Simulation summary

- a-InGaZnO4 at a low density of 5.53 g/cm³, Zn atom (with a share of the trapped electrons; neighbours O at 1.93 and 1.97 Å; nearest metal Ga at 2.34 Å; 1.66 Å from the defect) at an O vacancy (charge 0; the missing O was bonded to 2 Ga and 3 Zn; nearest metals Zn at 1.7 Å, Ga at 1.7 Å, Ga at 2.3 Å, Zn at 2.4 Å and Zn at 2.5 Å): r²SCAN (remark: a learned potential made the glass) increase in s-electron count within the atomic sphere relative to the same atom without the defect 0.19